the gas-phase DI channel e⁻ + OsOCl₄ → 2e⁻ + OsOCl₃⁺ + Cl was studied in B2GP-PLYP-D3(BJ)//ωB97X-D3(BJ) (remark: not checked against measurements), where its 0 K thermochemical limit for the reaction equals 11.61 eV.
Within scalar-relativistic r2SCAN, a pair of neutral Ru and Ag atoms in vacuum (lowest electronic state found, the interaction energy over the bare nuclei's repulsion) (remark: not checked against measurements) is found to have a screening function χ at an internuclear separation of 0.8 Å of 0.0152, a screening function χ at an internuclear separation of 0.9 Å of 0.0102, a screening function χ at an internuclear separation of 1 Å of 0.00698, a screening function χ at an internuclear separation of 1.1 Å of 0.00488, a screening function χ at an internuclear separation of 1.2 Å of 0.00343 and a screening function χ at an internuclear separation of 1.3 Å of 0.00240.
cubic zinc-blende ZnO with 4.17% of the cations substituted by Sr (stress-free, one quasi-random Zn46Sr2O48 cell) was studied in r2SCAN+rVV10 (remark: not checked against measurements), where its a lattice parameter equals 4.574 Å.
the gas-phase ion-pair formation e⁻ + Ga(dmae) → Ga⁺ + dmae⁻ + e⁻ (dmae: 2-dimethylaminoethoxo) was studied in ωB97M-V//ωB97X-D3(BJ) (remark: not checked against measurements), where its 0 K thermochemical limit for the reaction equals 8.57 eV.
Within rev-vdW-DF2//r2SCAN+rVV10, the etch step (*Si)2(*SiH)SiF + HF(g) → (*Si)2SiF2 + *SiH2 (HF breaking the Si-Si dimer bond; doped with P; P in place of a subsurface Si, two bonds from the site) on (100) silicon with a 2×1 dimer reconstruction and every dimer atom singly H-terminated (1.18 nm² cell) (remark: r2SCAN+rVV10 missed its lab check on barriers; a state is metallic, and so sensitive to the k-mesh; for very heavy doping, and the dopant's effect is uncertain by about 0.1 eV) is found to have an activation barrier relative to the adsorbed reactants of 1.41 eV, a TS energy relative to isolated reactants of 1.06 eV and a reverse activation barrier of 2.31 eV.
The reaction Mg-O + HF → Mg-F + H-O of one molecule with one Mg-O bond in non-crystalline MgSiO₃ (at one 2.02 Å bond picked for a low product, with the attacked Mg bonded to 5 O, and the leaving O to 1 Si and 2 Mg at angles of 91° and 137° to the bond, with the molecule beside it, before it reacts) was studied in r2SCAN+rVV10 (remark: a learned potential made the glass; other bonds change too), where its Mg–O distance for the scissile bond (attacked to departing atom) equals 2.04 Å, its separation between the Mg under attack and the incoming molecule's F equals 1.93 Å, its distance d(F–H) between the molecule's F and the H being transferred equals 1.19 Å and its leaving O–transferred H separation equals 3.74 Å.
the 10-cation-layer free-standing (110) slab of NaCl-type GaN (Fm-3m) (bare) was studied in r2SCAN+rVV10 (remark: not checked against measurements; it may have no barrier to the lower form; only metastable; the k-mesh can miss a band edge), where its E_vac − E_CBM(bulk) averaged over both faces equals 4.16 eV.
CH₃CCC(CH₃)O on the Al/Rh-terminated (110) surface of RhAl was studied in r2SCAN+rVV10//rev-vdW-DF2 (remark: the same calculation in rev-vdW-DF2 missed its lab check on binding energies), where its adsorption free energy in the harmonic approximation at 200 °C and 10 Pa equals -1.52 eV, its adsorption free energy in the harmonic approximation at 300 °C and 10 Pa equals -1.20 eV and its adsorption free energy in the harmonic approximation at 400 °C and 10 Pa equals -0.89 eV.